When the (11-20) surface of ordered Ga0.75Al0.25As in P3m1, No. 156 (10.0 Å slab) is calculated with rev-vdW-DF2, the electron affinity is 4.06 eV.